Computed values

Compound, Space group, Case, Method, Remark, Result
monoclinic ordered Hg0.5Zn0.5S, No. 8, "+3% strain along [010], no Poisson relaxation", SCAN, -, calculated bandgap energy 0.8 eV
matlockite-type ClFSr, No. 129, (001) in-plane biaxial strain of -2.4%, r²SCAN, -, effective mass of electrons 0.53 m_0
IrCo, R-3m, -0.8% biaxial strain in the (11-20) plane, GGA-PBE, -, net magnetic moment μ 0.0 μB/atom
BiAsSe2Te, R3m, on the lattice of BiSbSe2Te, PBE0@PBE, -, calculated minimum direct band gap 1.375 eV
orthorhombic CdF6FeRb, No. 74, -, PBE+U, -, V/N 18 A^3/atom
monoclinic CuH2O2Rb, No. 5, in the unit cell of KCuH2O2, PBE+U+D3(BJ), doubtful, hole conductivity effective mass (directional harmonic mean) 2.463 m_0
MgZn3O4, P3m1, -3.6% biaxial strain in the (0001) plane, rigid-ion Morse (force field), -, energy relative to the unstrained structure 19.03 meV per atom; mean in-plane stress σ∥ (positive = tensile) -7.615 GPa
trigonal ordered CuIn0.5Ga0.5O2, No. 164, -, LDA, -, lowest zone-centre optic mode frequency (negative when imaginary) 45.55 cm-1